Calculated properties

With ωB97M-V//ωB97X-D3(BJ), we obtain for gaseous MoFCl4 (name: tetrachlorofluoromolybdenum) a Mo 4d share of the orbital emptied by vertical ionization of 56 %, a Cl 3p share of the orbital emptied by vertical ionization of 41 % and a root-mean-square radius of the orbital emptied by vertical ionization of 1.8 Å.
Calculations on gaseous Mo(CO)2(N2) (name: dicarbonyl(dinitrogen)molybdenum) with ωB97M-V//ωB97X-D3(BJ) yield a Mo 4d share of the orbital emptied by vertical ionization of 75 %, a N 2p share of the orbital emptied by vertical ionization of 10 %, a O 2p share of the orbital emptied by vertical ionization of 9 %, a C 2p share of the orbital emptied by vertical ionization of 5 % and a root-mean-square radius of the orbital emptied by vertical ionization of 1.7 Å.
With ωB97M-V//ωB97X-D3(BJ), we obtain for gaseous MoCl5(AsH3) (name: (arsine)pentachloromolybdenum) a Mo 4d share of the orbital emptied by vertical ionization of 62 %, a Cl 3p share of the orbital emptied by vertical ionization of 35 % and a root-mean-square radius of the orbital emptied by vertical ionization of 1.7 Å.
Calculations on gaseous MoCl4(NCMe) (name: (acetonitrile)tetrachloromolybdenum) with ωB97M-V//ωB97X-D3(BJ) yield a Mo 4d share of the orbital emptied by vertical ionization of 63 %, a Cl 3p share of the orbital emptied by vertical ionization of 33 % and a root-mean-square radius of the orbital emptied by vertical ionization of 1.7 Å.
With ωB97M-V//ωB97X-D3(BJ), we obtain for gaseous MoCl4(OiPr) (name: tetrachloro(isopropoxo)molybdenum) a Mo 4d share of the orbital emptied by vertical ionization of 60 %, a Cl 3p share of the orbital emptied by vertical ionization of 37 % and a root-mean-square radius of the orbital emptied by vertical ionization of 1.7 Å.
With ωB97M-V//ωB97X-D3(BJ), we obtain for gaseous Mo(EtCp) (name: (ethylcyclopentadienyl)molybdenum) a Mo 4d share of the orbital emptied by vertical ionization of 39 %, a C 2p share of the orbital emptied by vertical ionization of 29 %, a Mo 5s share of the orbital emptied by vertical ionization of 25 %, a share of the orbital emptied by vertical ionization that lies outside the free atoms' occupied shells of 5 % and a root-mean-square radius of the orbital emptied by vertical ionization of 2.0 Å.
Calculations on gaseous Mo(CO)4(NMe3) (name: tetracarbonyl(trimethylamine)molybdenum) with ωB97M-V//ωB97X-D3(BJ) yield a Mo 4d share of the orbital emptied by vertical ionization of 64 %, a O 2p share of the orbital emptied by vertical ionization of 19 %, a C 2p share of the orbital emptied by vertical ionization of 13 % and a root-mean-square radius of the orbital emptied by vertical ionization of 1.8 Å.
Calculations on gaseous MoCl4(NEt2) (name: tetrachloro(diethylamido)molybdenum) with ωB97M-V//ωB97X-D3(BJ) yield a Mo 4d share of the orbital emptied by vertical ionization of 63 %, a Cl 3p share of the orbital emptied by vertical ionization of 34 % and a root-mean-square radius of the orbital emptied by vertical ionization of 1.7 Å.
Calculations on gaseous MoOCl(OiPr) (name: chloro(isopropoxo)oxomolybdenum) with ωB97M-V//ωB97X-D3(BJ) yield a Mo 4d share of the orbital emptied by vertical ionization of 65 %, a Cl 3p share of the orbital emptied by vertical ionization of 16 %, a O 2p share of the orbital emptied by vertical ionization of 15 % and a root-mean-square radius of the orbital emptied by vertical ionization of 1.6 Å.
Calculations on gaseous MoCp(allyl)(CO)2 (name: (allyl)dicarbonyl(cyclopentadienyl)molybdenum) with ωB97M-V//ωB97X-D3(BJ) yield a Mo 4d share of the orbital emptied by vertical ionization of 64 %, a C 2p share of the orbital emptied by vertical ionization of 16 %, a O 2p share of the orbital emptied by vertical ionization of 14 % and a root-mean-square radius of the orbital emptied by vertical ionization of 1.8 Å.
Calculations on gaseous Mo(NtBu)2Br (name: bromobis(tert-butylimido)molybdenum) with ωB97M-V//ωB97X-D3(BJ) yield a Mo 4d share of the orbital emptied by vertical ionization of 64 %, a Mo 5s share of the orbital emptied by vertical ionization of 18 %, a N 2p share of the orbital emptied by vertical ionization of 9 % and a root-mean-square radius of the orbital emptied by vertical ionization of 1.5 Å.
With ωB97M-V//ωB97X-D3(BJ), we obtain for gaseous MoMe2 (name: dimethylmolybdenum) a Mo 4d share of the orbital emptied by vertical ionization of 50 %, a Mo 5s share of the orbital emptied by vertical ionization of 36 %, a C 2p share of the orbital emptied by vertical ionization of 9 % and a root-mean-square radius of the orbital emptied by vertical ionization of 1.6 Å.